First-principles data

At the MS-B86bl level, a substitutional Si impurity at the Co site in tetragonal Ta2Co [I4/mcm] (1 in 8) (remark: doubtful: it includes the strain energy of another functional's geometry) shows an energy of substitution of -0.77 eV. According to GGA-PBEsol, monoclinic Cs3RbCd2Pb2 [Pm] (remark: doubtful: the gap is so narrow that the bands may be inverted) has an electron band mass of 0.45 mₑ. At the r²SCAN level, a substitutional Cu impurity at the Pd site in cubic PdAgZn2 [Fm-3m] (1 in 8) shows an a of 6.156 angstrom, an average distance from the dopant site to its 8 nearest neighbors of 2.627 angstrom and a relative change in volume per atom of -0.578 %. According to HSE, a neutral Si-on-Ru antisite in MgRuSi4 [Fmmm] (24-atom cell, from the pure elements) (remark: doubtful: it includes the strain energy of another functional's geometry) has a formation energy of 6.17 eV. According to r²SCAN, a (001) film of Nb2VC2 (about 11 Å thick (on the ordered crystal's own axes), with W for the outermost V) has a vacuum work function of 3.48 eV. At the GGA-PBEsol level, a substitutional Sb impurity at the Te site in monoclinic Cu2Al2S3Te [C2] (1 in 4) (remark: doubtful) shows a total spin magnetic moment of the cell of 0.105 μB and a largest single-site spin moment (m_max) of 0.020 μB. At the GGA-PBEsol level, a neutral vacant Mo site in tetragonal NbMo2Pt [P4_2/mmc] (32-atom cell) shows a near-Fermi-level density of states (DOS, window half-width ≈ 0.4 eV) of 1.066 states/eV per atom. According to r²SCAN, orthorhombic TiTaNi2AlSi3 [Pmm2] has a theoretical density of 7.064 g/cc, a mean NN distance of 2.474 angstrom, an a of 3.530 angstrom, a length of lattice vector b of 3.649 angstrom, a lattice constant c of 8.348 angstrom and a mean interatomic distance between aluminum and its 12 nearest neighbouring atoms of 2.784 angstrom.